Simulation summary

When the elementary step Al(CH<sub>3</sub>)<sub>3</sub>* → Al(CH<sub>3</sub>)<sub>2</sub>* + CH<sub>3</sub>* over the Al/Rh termination of RhAl(110) after deposition of 15.8 Al atoms per nm² (slab area 1.01 × 10⁻¹⁴ cm² per cell) is calculated with harmonic transition-state theory on optB88-vdW//rev-vdW-DF2 (remark: the same calculation in rev-vdW-DF2 missed its lab check on clean surfaces' barriers; the surface itself rearranges), the log10(k<sub>f</sub>/s⁻¹) at 200 °C is 12.0, the log10(k<sub>f</sub>/s⁻¹) at 300 °C is 12.2, the log10(k<sub>f</sub>/s⁻¹) at 400 °C is 12.3, the log10 k<sub>b</sub> (s⁻¹ per site, unit coverages) at 300 °C is 9.9 and the base-10 logarithm of the reactive sticking coefficient at 300 °C is 0.0.
When the decomposition of adsorbed SiH<sub>3</sub>CH<sub>3</sub> to adsorbed SiH<sub>2</sub>CH<sub>3</sub> and adsorbed H on silicon-terminated NbSi<sub>2</sub>(10-12) with 13.7 preadsorbed silicon atoms per square nanometer (slab area 1.53 × 10⁻¹⁴ cm² per cell) is calculated with harmonic transition-state theory on optB88-vdW//rev-vdW-DF2 (remark: the same calculation in rev-vdW-DF2 missed its lab check on clean surfaces' barriers; the layer has a lower arrangement that the search missed), the log10(k<sub>f</sub>/s⁻¹) at 200 °C is 3.9, the log10(k<sub>f</sub>/s⁻¹) at 300 °C is 5.2, the log10(k<sub>f</sub>/s⁻¹) at 400 °C is 6.1, the log10 k<sub>b</sub> (s⁻¹ per site, unit coverages) at 300 °C is -1.5 and the base-10 logarithm of the reactive sticking coefficient at 300 °C is -5.8.
When CH<sub>3</sub>OH* → CH<sub>3</sub>* + OH* on Al/Ru-terminated RuAl(110) is calculated with harmonic transition-state theory on RPBE//rev-vdW-DF2 (remark: the path may rise further; only an estimate, as no saddle converged), the log10(k<sub>f</sub>/s⁻¹) at 200 °C is 2.5, the log10(k<sub>f</sub>/s⁻¹) at 300 °C is 4.1, the log10(k<sub>f</sub>/s⁻¹) at 400 °C is 5.2, the log10 k<sub>b</sub> (s⁻¹ per site, unit coverages) at 300 °C is -2.0 and the base-10 logarithm of the reactive sticking coefficient at 300 °C is -11.1.
When the reaction Al(N(CH3)2)Br* → Al(N(CH3)2)* + Br* on Al-terminated D023-ZrAl3(110) is calculated with harmonic transition-state theory on RPBE//rev-vdW-DF2, the log10(k<sub>f</sub>/s⁻¹) at 200 °C is 7.1, the log10(k<sub>f</sub>/s⁻¹) at 300 °C is 8.1, the log10(k<sub>f</sub>/s⁻¹) at 400 °C is 8.7 and the log10 k<sub>b</sub> (s⁻¹ per site, unit coverages) at 300 °C is 11.0.